{"formula": "TaF₅* dissociation to TaF₄* + F* on the (101̄2) face of Si-terminated TaSi₂ carrying 3.9 N(CH₃)₂ per nm²", "case": "1.53 nm² cell", "xc": "r2SCAN+rVV10//rev-vdW-DF2", "remark": "the same calculation in rev-vdW-DF2 missed its lab check on clean surfaces' barriers; the layer rearranges into a higher form than its reference, and a lower one may exist", "activation barrier from the adsorbed reactant [eV]": 0.74, "energy of the transition state relative to the gas-phase reactant [eV]": 0.31}
{"formula": "the gas-phase ion-pair formation e⁻ + LaCl2(NHtBu) → LaCl2⁻ + NHtBu⁺ (rearranged) + e⁻", "xc": "B2GP-PLYP-D3(BJ)//ωB97X-D3(BJ)", "remark": "not checked against measurements", "thermochemical threshold energy at 0 K [eV]": 7.67}
{"formula": "β-Si₃N₄", "case": "B_Si–Hf_Si center, charge 0, spin 1/2, about Cs symmetry, nucleus: N with 1 B at 1.59 Å, 1 Si at 1.76 Å and 1 Hf at 2.04 Å, with the most spin", "xc": "DD-PBE0 on HSE06 geometries", "isotropic ¹⁴N hyperfine coupling a [MHz]": 25.1, "axial ¹⁴N hyperfine coupling b (A∥ = a + 2b) [MHz]": 34.7, "quadrupole coupling eQVzz/h of ¹⁴N [MHz]": 4.45, "net spin on the atom (in its Voronoi cell) [electrons]": 0.704}
{"formula": "gaseous Mo(SiBrF2)Br3", "xc": "r2SCAN-D4//ωB97X-D3(BJ)", "remark": "the singlet is spin-contaminated, so the true gap may be twice this", "energy of the singlet relative to the triplet [kJ/mol]": 36.1}
{"formula": "cubic Ge", "sg": "Fd3̄m", "case": "interstitial N at the perfect screw dislocation, Burgers vector 1/2⟨110⟩, line along ⟨110⟩, core structure: glide set, reconstructed with a double period, one defect per 16.1 Å of line", "xc": "DFT (r2SCAN)", "remark": "this method missed its lab check in Si", "binding energy to the dislocation (positive if they attract, charge 0) [eV]": 1.94}
{"formula": "W(100) without adsorbates", "case": "one impact of a neutral 15 eV He atom, incident along the normal, on a line that passes 1.86 Å from W at the top and 1.91 Å from W at the top, slab at 0 K", "xc": "r2SCAN molecular dynamics", "remark": "one trajectory, not a mean", "greatest depth of the He (below the host's highest atom, negative above it) [Å]": 3.28, "closest approach of the projectile to any W atom [Å]": 1.17, "greatest recoil energy of any of the slab's W atoms [eV]": 1.27}
{"formula": "Al diffusion along the Σ13 (431)[-111] symmetric tilt grain boundary in bcc Mo", "xc": "RPBE", "remark": "the same calculation in r2SCAN missed its lab check", "energy of the substitutional Al above the most stable state of Al there [eV]": 0.00, "energy of the pair of substitutional Al and a vacancy on Mo sites above the most stable state of Al there [eV]": 1.53, "energy of the Al interstitial or interstitialcy above the most stable state of Al there [eV]": 1.55}
{"formula": "single C atom inserted into amorphous TiN", "case": "mean over cells, at the most stable site", "xc": "DFT (r2SCAN)", "remark": "a most stable site has a host atom moved to another place, and a lower one may have been missed; a learned potential made the glass", "distance from C to the nearest host atom [Å]": 2.05, "coordination number of C": 5.5}
{"formula": "non-crystalline In-Ga oxide of metal composition In:Ga = 3:1", "case": "In atom (bonded to 4 O and 1 H; to 5 O without the defect; 1.93 Å from the defect) at an O vacancy with one H 3.7 Å away (charge -1; as H on metal; the missing O was bonded to 2 In and 1 Ga; the metals nearest to the vacant site are In at 2.0 Å, In at 2.0 Å, In at 3.4 Å, In at 3.4 Å and In at 3.5 Å)", "xc": "LAK on r2SCAN geometries", "remark": "such values missed their lab check, which had only other elements; a learned potential made the glass; metals trap two of the electrons, and in HSE06 such forms are almost never as stable as charge +1", "quadrupole coupling C_Q of ¹¹⁵In [MHz]": -108}
{"formula": "CdTe", "case": "F_Te, charge +1, C2v symmetry, atom: the defect's F, with 2 Cd as neighbours", "xc": "DFT (r2SCAN)", "single-atom (Einstein) wavenumber (stiffest axis, with all other atoms held) [cm-1]": 327, "single-atom (Einstein) wavenumber (middle axis, with all other atoms held) [cm-1]": 178, "single-atom (Einstein) wavenumber (softest axis, with all other atoms held) [cm-1]": 108}
{"formula": "bare WC(0001), ending in W", "case": "ordered monolayer of the phosphonic acid C12H27O3P (R-PO(OH)2 → RPO3H* + ½ H2, R = dodecyl), 4.55 molecules per nm², 1 per cell", "xc": "r2SCAN+rVV10 on rev-vdW-DF2 geometries", "remark": "this kind of calculation missed its lab check; such changes were mostly too negative", "change in work function on coating [eV]": -3.05}
{"formula": "MgZn3Se4", "sg": "P-43m", "case": "Mo on Mg's site, an ordered alloy", "xc": "DFT (r2SCAN)", "distance from the Mo atom to its nearest neighbour, Se (charge +2) [Å]": 2.45, "displacement of the Mo atom from the lattice site (charge +2) [Å]": 0.01, "distance from the Mo atom to its nearest neighbour, Se (charge +1) [Å]": 2.51, "displacement of the Mo atom from the lattice site (charge +1) [Å]": 0.16, "distance from the Mo atom to its nearest neighbour, Se (charge 0) [Å]": 2.58, "displacement of the Mo atom from the lattice site (charge 0) [Å]": 0.00}
{"formula": "amorphous In2O3", "case": "O atom (neighbours In at 2.03 Å (which has 5 O), In at 2.07 Å (6 O), In at 2.17 Å (6 O)), defect-free, quenched sample 7, 1 eV broadening, energy scale calibrated to ZnO's measured peak", "xc": "r2SCAN with half a core hole", "remark": "such values missed their lab check; a learned potential made the glass", "onset of the O K-edge absorption (where the cross-section reaches 0.25 Mb) [eV]": 531.08, "centroid of the O K-edge absorption (over 528 to 548 eV) [eV]": 538.41, "peak energy of the O K-edge absorption (1st of 3 peaks) [eV]": 533.5, "peak energy of the O K-edge absorption (2nd of 3 peaks) [eV]": 538.4, "peak energy of the O K-edge absorption (3rd of 3 peaks) [eV]": 540.8}
{"formula": "polar orthorhombic (Pca21) Hf₀.₅Zr₀.₅O₂ with Y on 12.5% of the cation sites and compensating vacancies on 3.12% of the O sites", "case": "clamped to the polar phase's (111) plane at +2% biaxial strain, in its own lowest orientation, one quasi-random Hf14Zr14Y4O62 cell", "xc": "r2SCAN+rVV10", "remark": "the best-oriented polar phase is strongly distorted", "effective coordination number of Y": 6.6, "mean bond length of Y [Å]": 2.296, "effective coordination number of Hf": 6.5, "mean bond length of Hf [Å]": 2.133, "effective coordination number of Zr": 6.4, "mean bond length of Zr [Å]": 2.147}
{"formula": "orthorhombic TiSi₂", "sg": "Fddd", "case": "unsupported (111) film with a thickness of 0.87 nm, made, with a the shortest axis and c the longest, 14 atomic layers, both faces Si-terminated and cut 0.28 Å above the next Si layer, with 4.4 N atoms/nm² adsorbed in an ordered layer on the top face", "xc": "DFT (r2SCAN)", "remark": "not checked against measurements; for the clean film: partly reconstructed from the ideal cut", "adsorption energy per N atom (against ½ N2, negative if bound, without zero-point energy) [eV]": -1.36}
{"formula": "Al5Mo", "sg": "R-3c", "case": "interstitial N next to a vacancy of Mo", "xc": "DFT (r2SCAN)", "remark": "not checked against measurements; probably only metastable against splitting into two defects", "formation energy relative to that of N's most stable site (extreme Al-rich limit, where a native defect costs no energy) [eV]": 0.64, "formation energy relative to that of N's most stable site (extreme Mo-rich limit, where a native defect costs no energy) [eV]": 3.36, "formation energy relative to that of N's most stable site (chemical potentials midway between their two extremes) [eV]": 2.00}
{"formula": "substitutional Ga at the Si site 0.7 Å below the Si/Ti-terminated TiSi(210) surface", "case": "axes b < c < a", "xc": "RPBE on rescaled rev-vdW-DF2 geometries", "remark": "the same calculation in rev-vdW-DF2 missed its lab check on pure metals", "substitution energy (Ga taken from gaseous GaH3 minus 3/2 H2, Si returned to solid Si) [eV]": -0.53, "segregation energy (from the like site 5.0 Å deep, negative if this site is favored) [eV]": -0.03}
{"formula": "reduced-density amorphous InGaZnO₄ (ρ = 4.75 g cm⁻³)", "case": "O atom (bonded to 2 In, 1 Ga and 1 Zn; 2.93 Å from the defect) at an O vacancy with one H 3.0 Å away (charge -1; as H on metal; the missing O was bonded to 2 In and 1 Zn; the metals nearest to the vacant site are In at 1.4 Å, In at 2.4 Å, Zn at 2.6 Å, Ga at 3.1 Å and In at 3.7 Å)", "xc": "LAK on r2SCAN geometries", "remark": "such values missed their lab check; a learned potential made the glass; metals trap two of the electrons, and in HSE06 such forms are almost never as stable as charge +1", "quadrupole coupling C_Q of ¹⁷O [MHz]": 2.88}
{"formula": "amorphous Nb2O5", "case": "one Kr atom, at one cell's lowest site, centred 2.6 Å from the nearest atom of the undisturbed glass, closest contact Kr to O 2.81 Å", "xc": "PBE0-D3(BJ) on r2SCAN+rVV10 geometries", "remark": "not checked against measurements; a learned potential made the glass", "solution energy (from the free gas, negative if bound) [eV]": 0.59}
{"formula": "uncovered (111) face of aluminum", "case": "band of the symmetric C-H stretch of CH3 bonded to N (mixed with the antisymmetric C-H stretch of CH3 bonded to N; 8 modes per cell) at the reacting site after the step Hf(NMe2)4 → Hf(NMe2)3* + NMe2*, 1.1 nm² cell", "xc": "r2SCAN+rVV10", "remark": "such values missed their lab check in r2SCAN+rVV10; the product may have lower forms", "harmonic wavenumber (intensity-weighted mean) [cm-1]": 2924, "anharmonic wavenumber (Morse estimate) [cm-1]": 2790, "harmonic wavenumber with D in place of H [cm-1]": 2099}
{"formula": "amorphous In-Ga-Zn oxide (In:Ga:Zn = 2:1:3)", "case": "O atom (of a hydroxyl; neighbours Zn at 2.03 Å (which has 3 O), Zn at 2.10 Å (3 O), Zn at 2.10 Å (4 O); H at 1.010 Å; 1.01 Å from the defect) at interstitial H (charge -1; as a hydroxyl; nearest metals Zn at 2.5 Å, Ga at 2.7 Å, Zn at 2.7 Å, In at 2.9 Å and In at 2.9 Å)", "xc": "HSE06 ΔSCF on r2SCAN geometries", "remark": "a learned potential made the glass; it may ionize in a larger cell; metals trap two of the electrons, and in HSE06 such forms are almost never as stable as charge +1; includes a lasting rearrangement of the glass; without the cell's charged background, about 0.2 eV higher per unit of positive charge", "core-level O 1s binding-energy shift (relative to its element's mean in the defect-free film) [eV]": 0.58}
{"formula": "amorphous silicon oxycarbide with 9% C and no H (modelled as Si42C10O64)", "case": "reaction Si-O + CH3OH → Si-OCH3 + H-O of one molecule with one Si-O bond, mean over 3 typical bonds", "xc": "rev-vdW-DF2 on r2SCAN+rVV10 geometries", "remark": "barely checked against measurements; the glass is a bond-switching model; probably about 0.2 eV too low, to judge by coupled cluster on molecules", "transition-state energy (relative to the free gas and the empty glass) [eV]": 1.72}
{"formula": "the reaction CHNH* → CNH* + H* on Pt(111)", "xc": "rev-vdW-DF2", "remark": "not checked against measurements", "reaction energy (each species adsorbed separately) [eV]": 0.05}
{"formula": "aminated monoclinic HfO₂(001) (bridging NH₂: 3.8 nm⁻², bridging OH: 3.8 nm⁻²)", "case": "O atom (bonded to N and 2 Hf of the surface) of reacted atomic O (turned into H2NO (with NH2 from the slab, on Hf)), coverage 0.95 per nm²", "xc": "PBEsol ΔSCF on r2SCAN+rVV10 geometries", "remark": "its lab check passed, but had no case like this; the surface is metastable, as it has a lower form; other products may be lower", "core-level O 1s binding energy (from the vacuum level of the adsorbate-free surface, calibrated to one measured line) [eV]": 536.45, "core-level O 1s binding-energy shift (relative to the substrate's own line) [eV]": 1.64}
{"formula": "non-crystalline In-Ga oxide of metal composition In:Ga = 1:2", "case": "O atom (of a hydroxyl; neighbours Ga at 2.09 Å (which has 5 O), In at 2.23 Å (5 O), In at 2.35 Å (6 O); H at 1.007 Å; 1.01 Å from the defect) at interstitial H (charge +1; as a hydroxyl; nearest metals Ga at 2.3 Å, In at 2.4 Å, In at 2.6 Å, Ga at 2.7 Å and In at 2.9 Å), 1 eV broadening, energy scale calibrated to ZnO's measured peak", "xc": "LAK with a full core hole on r2SCAN geometries", "remark": "not checked against measurements; a learned potential made the glass", "peak cross-section of the O K-edge absorption (1st of 3 peaks) [Mb]": 0.78, "peak cross-section of the O K-edge absorption (2nd of 3 peaks) [Mb]": 0.78, "peak cross-section of the O K-edge absorption (3rd of 3 peaks) [Mb]": 1.25}
{"formula": "gas-phase ligand exchange between HfHF₃ and AlH₃ to form HfH₂F₂ and AlH₂F", "xc": "collision-limit rate theory on CCSD(T)//ωB97X-D3(BJ)", "remark": "not checked against measurements; no saddle was found, and the real rate may be far lower; the pair may be trapped as a complex", "log10 of an upper bound on the rate constant in cm³ molecule⁻¹ s⁻¹ (100 °C, high-pressure limit)": -14.5, "log10 of an upper bound on the rate constant in cm³ molecule⁻¹ s⁻¹ (200 °C, high-pressure limit)": -13.2, "log10 of an upper bound on the rate constant in cm³ molecule⁻¹ s⁻¹ (300 °C, high-pressure limit)": -12.4, "log10 of an upper bound on the rate constant in cm³ molecule⁻¹ s⁻¹ (400 °C, high-pressure limit)": -11.8}
{"formula": "InP", "case": "In_P, net spin 1 μB at charge -1 and 0 μB at charge -2", "xc": "HISS", "remark": "such values missed their lab check", "vertical photoionization energy (electron release from charge -2) [eV]": 0.52, "vertical emission energy if radiative (hole capture at charge -2) [eV]": 1.21}
{"formula": "gas-phase protolysis Ni(CH2CHCH2)Cp + CH3C(O)OH → Ni(CH3C(O)O)Cp + CH3CHCH2", "xc": "PW6B95-D3(BJ)//ωB97X-D3(BJ)", "remark": "the same calculation in ωB97M-V missed its lab check on activation energies", "activation enthalpy at 298 K (from separated reactants, triplet path) [kJ/mol]": 32.4}
{"formula": "monoclinic ZrO₂", "sg": "P2₁/c", "case": "La_Zr–Y_Zr center, in its lowest form at each charge", "xc": "DFT (r2SCAN)", "remark": "not checked against measurements", "lowest principal value of the elastic dipole (positive if it expands the crystal) (charge 0) [eV]": 17.2, "middle principal value of the elastic dipole (positive if it expands the crystal) (charge 0) [eV]": 24.2, "highest principal value of the elastic dipole (positive if it expands the crystal) (charge 0) [eV]": 31.7}
{"formula": "β-Ga₂O₃", "sg": "C2/m", "case": "Al_Ga–Fe_Ga center, charge 0, spin 5/2, on the Ga site with 6 O at a mean 2.00 Å and the Ga site with 6 O at a mean 2.00 Å, about C1 symmetry, nucleus: O with 2 Ga at 1.87 to 2.01 Å, 1 Al at 2.00 Å and 1 Fe at 2.13 Å, 2.13 Å from the atom with the most spin", "xc": "r2SCAN on HSE06 geometries", "quadrupole coupling eQVzz/h of ¹⁷O [MHz]": -2.61, "net spin on the atom (in its Voronoi cell) [electrons]": 0.080}
{"formula": "S site substituted by CO in free-standing 2D 1T-HfS₂", "xc": "dielectric-dependent range-separated hybrid r2SCAN", "remark": "the same atoms are lower as another defect; one charge is never the lowest in HSE06 (negative U); such values missed their lab check", "transition level above valence band (+1/0) [eV]": 1.24, "transition level below conduction band (+1/0) [eV]": 1.81, "transition level relative to the vacuum level (+1/0) [eV]": -6.25}
{"formula": "reactant complex of the gas-phase oxidative addition Rh(C2H4)2(acac) + HF → RhH(C2H4)2(acac)F", "case": "singlet; acac: acetylacetonate", "xc": "ωB97X-D3(BJ)", "F-H distance (bond that the reaction breaks) [Å]": 0.96, "F-H Mayer bond order (bond that the reaction breaks)": 0.89, "Rh-F distance (bond that the reaction forms) [Å]": 3.99, "Rh-F Mayer bond order (bond that the reaction forms)": 0.00, "Rh-H distance (bond that the reaction forms) [Å]": 3.16, "Rh-H Mayer bond order (bond that the reaction forms)": 0.00}